1. Zn₃LaN₃ (P6₃/mmc, no. 194), gallium at the zinc position (Ga_Zn) (4-fold site), substitution level 1/18: DD-r²SCANH calculated widest gap near the Fermi level 1.030 eV, largest spin moment on one atom 0.102 μB
2. CdZn3S3Se (P3m1): HSE06 calculated widest gap near the Fermi level 1.769 eV, calculated gap between filled and empty levels 1.769 eV
3. α′-Ga₂S₃ (Cc, no. 9), hafnium at the gallium position (Hf_Ga) (site 2 of 2), substitution level 1/12: r²SCAN+D3(BJ)-ATM calculated widest gap near the Fermi level 1.665 eV, calculated gap between filled and empty levels 0.202 eV; vs experimental value: undoped Ga2S3 (Cc): band gap 3.2 eV
4. PbBrI (R3̄m, no. 166), neutral lead self-interstitial (Pbᵢ), 24-atom simulation cell: vdW-DF-C09 calculated widest gap near the Fermi level 1.210 eV, calculated gap between filled and empty levels 0.634 eV